* Au8Ni4Ca (space group C2/m, monoclinic): HSE12s N(E) within ~0.4 eV of E_F 0.383 states/eV per atom
* Pd3Se2 (space group Cmcm, orthorhombic): DFT (PBEsol) N(E) within ~0.4 eV of E_F 0.600 states/eV per atom
* Fe3Ge (space group Fm-3m), Be substituting for Fe (next to 4 Fe and 4 Ge), 1 in 24: DFT (r2SCAN) N(E) within ~0.4 eV of E_F 0.681 states/eV per atom, spin polarisation of the electronic states near the Fermi level -45.74 %, net spin magnetisation per cell 55.29 μ_B, largest on-site spin moment 2.736 μ_B
* Ta4Mo3 (space group R3m), W substituting for Mo (next to 1 Mo and 7 Ta), 1 in 12: DFT (LDA) N(E) within ~0.4 eV of E_F 0.814 states/eV per atom